1. borophosphosilicate glass with three B and two P to 14 Si (modelled as Si28B6P4O75), reaction P-O + CH3OH → P-OCH3 + H-O of one molecule with one P-O bond, at one 1.57 Å bond picked for a low product, with the attacked P bonded to 4 O, and the leaving O to 1 P and 1 Si at an angle of 151° to the bond: r2SCAN+rVV10 (remark: this method missed its lab check on reaction energies; the glass is a bond-switching model) reaction free energy ΔG (T = 25 °C, p = 1 bar for each gas) -0.20 eV, reaction free energy ΔG (T = 400 °C, p = 1 bar for each gas) 0.51 eV, reaction free energy ΔG (T = 900 °C, p = 1 bar for each gas) 1.40 eV
2. standard-density a-SiO$_{2}$ network prepared by the bond-switch technique, reaction Si-O + HBr → Si-Br + H-O of one molecule with one Si-O bond, at one 1.6 Å bond picked as typical, with the attacked Si bonded to 4 O, and the leaving O to 2 Si at an angle of 147° to the bond: r2SCAN+rVV10 (remark: this method missed its lab check on reaction energies; the glass is a bond-switching model; the attacked bond doesn't fully break) reaction free energy ΔG (T = 25 °C, p = 1 bar for each gas) 2.11 eV, reaction free energy ΔG (T = 400 °C, p = 1 bar for each gas) 2.70 eV, reaction free energy ΔG (T = 900 °C, p = 1 bar for each gas) 3.47 eV
3. non-crystalline ZnSnO$_{3}$, reaction Sn-O + HF → Sn-F + H-O of one molecule with one Sn-O bond, at one 2 Å bond picked for a low transition state, with the attacked Sn bonded to 5 O, and the leaving O to 2 Sn and 1 Zn at angles of 126° and 132° to the bond: r2SCAN+rVV10 (remark: this method missed its lab check on reaction energies; a learned potential made the glass; the search is unsure in glasses with a metal; the molecule falls apart with no barrier; the attacked bond doesn't fully break) reaction free energy ΔG (T = 25 °C, p = 1 bar for each gas) 0.27 eV, reaction free energy ΔG (T = 400 °C, p = 1 bar for each gas) 0.86 eV, reaction free energy ΔG (T = 900 °C, p = 1 bar for each gas) 1.61 eV